First-principles data

Q: What does DFT-r2SCAN give for a dilute As solute in alpha-TiCr2?
A: The solution energy of As on the Cr site is -1.47 eV, the E_sol(As_Cr) at the solubility limit is 1.48 eV and the misfit volume of substitutional arsenic on the chromium sublattice is 2.2 Å^3.